DFT results

- CoTaScSi2 in C2/m, under biaxial strain of -1% in the (010) plane: MACE-MPA-0 (machine-learned potential) elastic strain energy 2.776 meV per atom, average in-plane normal stress (+ tensile, − compressive) -3.017 GPa
- Y3IrAl3SnGe in P-6, +0.75% uniaxial strain along [11-20]: DFT-HSE06 calculated E_gap 0.00 eV
- Pd2ZrSi3 in I4/mmm: optPBE-vdW formation energy -0.51 eV atom⁻¹
- MoTa3N2 in P3m1, +3% biaxial (0001) strain at constant perpendicular cell length: rMS-RPBEl DOS near EF (about ±0.2 eV) 0.523 states/eV per atom, elastic strain energy 36.91 meV per atom, average in-plane normal stress (+ tensile, − compressive) 14.67 GPa